Calculated properties

When InSbS3 (Pnma) is calculated with rev-vdW-DF2, the magnetic moment per atom is 0.00 Bohr magnetons per atom. We ran r2SCAN+rVV10 on RbCuBr3 (Pbcn) and found that its magnetic moment per atom is 0.00 Bohr magnetons per atom. When PuAsS (P4/nmm) is calculated with r2SCAN, the magnetic moment per atom is 0.00 Bohr magnetons per atom. We ran HSE06 on Cu2ZnBr4 (I-42m) and found that its magnetic moment per atom is 0.00 Bohr magnetons per atom. When HgAuSBr (Pmma) is calculated with HSE06+D3, the magnetic moment per atom is 0.00 Bohr magnetons per atom. When Os2HfSn (Fm-3m) is calculated with r2SCAN, the magnetic moment per atom is 0.00 Bohr magnetons per atom. When Ti2NiIr (Fm-3m) is calculated with r2SCAN, the magnetic moment per atom is 0.00 Bohr magnetons per atom. We ran PBE on Si5C2N4 (P31m) and found that its magnetic moment per atom is 0.00 Bohr magnetons per atom.